DFT results

Within hybrid DFT (HSE06), a (110)-cut slab of Al3 Cu1 Fe2 (about 8 Å thick, with Ag for the outermost Cu) is found to have a calculated bandgap energy of 0.0 eV.
Hg substituting for Tl (site 1 of 2) in CsRbTl2I4 (P2/m) (1 in 8) was studied in hybrid DFT (HSE06), where its calculated widest band gap in the vicinity of the Fermi level equals 2.082 eV, its calculated energy of the lowest unoccupied state relative to the highest occupied state equals 0.819 eV, its total magnetization of the cell equals 1 μB and its largest on-site spin moment equals 0.480 μB.
Cd2 Hg2 Mg1 Se10 Zn5 (No. 6) was studied in PET-OMAD-S (machine-learned potential), where its bulk modulus K equals 55 GPa.
Within SOGGA, Co5 Ga6 Ni1 (No. 65) is found to have a mean density of states in a window of roughly ±0.4 eV centred on EF of 0.576 states/eV per atom, a spin polarisation of the electronic states near the Fermi level of 12.31 % and a largest on-site spin moment of 0.377 μB.
Within hybrid DFT (HSE06), the point defect Au_i[0] in Ag5 Au1 Te8 (No. 82) (28-atom cell, from the pure elements) (remark: doubtful: it includes the strain energy of another functional's geometry) is found to have a ΔEf of 0.6 eV.
Within MACE-MPA-0 (machine-learned potential), the point defect Sc_Ba[0] in Ba1 P1 Sc1 (No. 129) (24-atom cell, from the pure elements) is found to have a ΔEf of 1.2 eV.
The (100) surface of TiNb7 (I4/mmm) (11.5 Å film) was studied in DFT (r2SCAN), where its avg. NN distance rNN equals 2.756 Å, its height difference between the highest and lowest nuclei in the film equals 9.174 Å and its closest atom–atom distance equals 2.716 Å.
Within DFT-LDA, a (100)-oriented surface of tetragonal strontium cobalt tungstate (5.5 Å film) (remark: not the ground state) is found to have a net magnetization of 0.3 Bohr magnetons per atom.
The point defect Ag_Cu in Cu2 Li1 Si1 (No. 225) (1 in 16) was studied in DFT (r2SCAN), where its lattice constant a equals 5.739 Å, its doped-site bond distance d_avg, averaged over the 8 nearest neighbours equals 2.549 Å and its volumetric strain based on volume per atom equals 1.980 %.
Within SCAN+rVV10, the point defect Vac_Sn[0] in Ge2 Si1 Sn1 (No. 115) (32-atom cell, from the pure elements) (remark: doubtful: it includes the strain energy of another functional's geometry) is found to have a ΔEf of 2.3 eV.
Ba3 O4 Pb1 (No. 38) was studied in rev-vdW-DF2, where its me* equals 0.91 m0.
Within HISS, a nanosheet of S4 Sn1 Zr1 (No. 26) (2 layers) is found to have a calculated bandgap energy of 1.6 eV.
Within hybrid DFT (HSE06), a (110)-oriented surface of Cu3 Ge2 Sr1 (No. 12) (3.9 Å film) is found to have a mean density of states in a window of roughly ±0.2 eV centred on EF of 0.413 states/eV per atom.
A neutral B-on-N antisite in Ti2BN (Cmcm) (32-atom cell) was studied in DFT (r2SCAN), where its mean density of states in a window of roughly ±0.4 eV centred on EF equals 0.331 states/eV per atom.
Within DFT (r2SCAN), Be1 Mg1 O4 Zn2 (No. 121) is found to have a volume of 10 Å^3/atom.
Fe2Zr3Si4 (C2/m) was studied in DFT (PBEsol), where its lowest zone-centre optic mode frequency (negative when imaginary) equals 125.7 cm-1.